DFT results

Compound  Symmetry  Case  Functional  Remark  Result
Au3Ag4  Immm  under uniaxial strain of +3.6% in the [010] direction, other dimensions fixed  DFT (PBEsol)  -  D(E) averaged from about 0.2 eV below to about 0.2 eV above EF 0.247 states/eV per atom; strain energy 10.63 meV atom⁻¹; tension-positive uniaxial stress 5.418 GPa
scheelite-type ScVO4  I41/a  -1.5% equibiaxial strain in (001)  r2SCAN meta-GGA  -  ε(0) 20.3
BiSeO  I4/mmm  at 2 GPa  EV93  -  theoretical lowest direct bandgap 0.910 eV
Rb2HfCl6  P-3m1  cell parameters taken from Rb2TiCl6  r2SCAN meta-GGA  without LO-TO splitting  top zone-centre optical mode 342 cm^-1
Zr2RuZn  P4/mmm  -  DFT-LDA  -  cell volume per atom 16.9 Å^3/atom
Ga5AlN4Sb2  P3m1  -  BEEF-vdW  -  cell volume per atom 17.4 Å^3/atom
Cs3PS3  R3m  -  MS0  doubtful  hole conductivity effective mass (directional harmonic mean) 2.609 m_e
SrCaGa  P4/nmm  -  HSEsol  without LO-TO splitting  top zone-centre optical mode 215 cm^-1